DFT results

Within r²SCAN, Yb<sub>2</sub>MgSi<sub>2</sub> in P4/mbm, tetragonal is found to have a net magnetic moment μ of 0.00 μB per atom. Ba<sub>2</sub>VOF<sub>6</sub> in Cc, monoclinic was studied in r2SCAN+U, where its net magnetic moment μ equals 0.10 μB per atom. Within r²SCAN, ZnAlCr4S8 in F-43m is found to have a net magnetic moment μ of 0.90 μB per atom. Within r2SCAN+U, CaTi<sub>2</sub>O<sub>4</sub> in Cmcm, orthorhombic is found to have a net magnetic moment μ of 0.00 μB per atom. Within r²SCAN, Cr<sub>2</sub>GeC MAX phase is found to have a net magnetic moment μ of 0.00 μB per atom. Within r2SCAN+U, Ca<sub>2</sub>MoO<sub>4</sub> in Pbca, orthorhombic is found to have a net magnetic moment μ of 0.00 μB per atom. Na<sub>2</sub>NbF<sub>6</sub> in P4<sub>2</sub>/mnm, tetragonal was studied in r²SCAN, where its net magnetic moment μ equals 0.11 μB per atom. Within r2SCAN+U, BaV<sub>3</sub>O<sub>8</sub> in P-1, triclinic is found to have a net magnetic moment μ of 0.08 μB per atom. Within r2SCAN+U, VP<sub>2</sub>O<sub>7</sub> in Fdd2, orthorhombic is found to have a net magnetic moment μ of 0.00 μB per atom. Within r²SCAN, Ba<sub>2</sub>Mn<sub>2</sub>OSe<sub>2</sub>F<sub>2</sub> in I4/mmm, tetragonal is found to have a net magnetic moment μ of 0.00 μB per atom. Within r²SCAN, ordered Sr<sub>3.5</sub>Ca<sub>0.5</sub>RhO<sub>6</sub> in R32, rhombohedral is found to have a net magnetic moment μ of 0.09 μB per atom. Within r2SCAN+U, NiAsO<sub>4</sub> in I4<sub>1</sub>md, tetragonal is found to have a net magnetic moment μ of 0.17 μB per atom. Ba<sub>2</sub>FeScO<sub>6</sub> in Fm-3m, cubic was studied in r2SCAN+U, where its net magnetic moment μ equals 0.00 μB per atom. Within r2SCAN+U, CuFe<sub>2</sub>O<sub>2</sub>(PO<sub>4</sub>)<sub>2</sub> in P2<sub>1</sub>/c, monoclinic is found to have a net magnetic moment μ of 0.00 μB per atom. Within r2SCAN+U, CuNiF<sub>5</sub> in P-1, triclinic is found to have a net magnetic moment μ of 0.00 μB per atom. Within r²SCAN, U<sub>2</sub>Ru<sub>2</sub>Sn in P4/mbm, tetragonal is found to have a net magnetic moment μ of 0.66 μB per atom. 6H-SrMnO<sub>3</sub> was studied in r2SCAN+U, where its net magnetic moment μ equals 0.00 μB per atom. AgMnCr<sub>4</sub>S<sub>8</sub> in F-43m, cubic was studied in r²SCAN, where its net magnetic moment μ equals 1.14 μB per atom. Ba<sub>2</sub>LaWO<sub>6</sub> in C2/m, monoclinic was studied in r2SCAN+U, where its net magnetic moment μ equals 0.00 μB per atom. Ag<sub>6</sub>SeF<sub>12</sub> in R-3, rhombohedral was studied in r²SCAN, where its net magnetic moment μ equals 0.11 μB per atom. ZnMn<sub>3</sub>Fe<sub>8</sub>O<sub>16</sub> in R3m, rhombohedral was studied in r2SCAN+U, where its net magnetic moment μ equals 0.89 μB per atom. K<sub>3</sub>FeO<sub>3</sub> in C2/m, monoclinic was studied in r2SCAN+U, where its net magnetic moment μ equals 0.00 μB per atom. CuS<sub>2</sub>O<sub>6</sub>F<sub>2</sub> in P-1, triclinic was studied in r2SCAN+rVV10, where its net magnetic moment μ equals 0.00 μB per atom. Within r2SCAN+U, BiCrO<sub>3</sub> in C2/c, monoclinic is found to have a net magnetic moment μ of 0.00 μB per atom. In the lab, it shows a saturation moment per atom of 0.01 μB (in a saturating field, approximate weak net moment of antiferromagnet, below 120 K). Within r²SCAN, Ce2O2Te in I4/mmm is found to have a net magnetic moment μ of 0.40 μB per atom. BaSr2CuF8 in P-1 was studied in r²SCAN, where its net magnetic moment μ equals 0.08 μB per atom. CsCrF<sub>4</sub> in P-62m, hexagonal was studied in r2SCAN+U, where its net magnetic moment μ equals 0.00 μB per atom. Within r²SCAN, AuF<sub>4</sub> in Fdd2, orthorhombic is found to have a net magnetic moment μ of 0.00 μB per atom. Within r2SCAN+U, SrMn<sub>2</sub>(P<sub>2</sub>O<sub>7</sub>)<sub>2</sub> in P-1, triclinic is found to have a net magnetic moment μ of 0.00 μB per atom. Within r2SCAN+rVV10, trigonal Li2UBr6 in No. 163 is found to have a net magnetic moment μ of 0.22 μB per atom. Within r²SCAN, EuNbO<sub>4</sub> in C2/c, monoclinic is found to have a net magnetic moment μ of 1.00 μB per atom. Within r2SCAN+U, Cs<sub>3</sub>MnO<sub>3</sub> in P-1, triclinic is found to have a net magnetic moment μ of 0.00 μB per atom.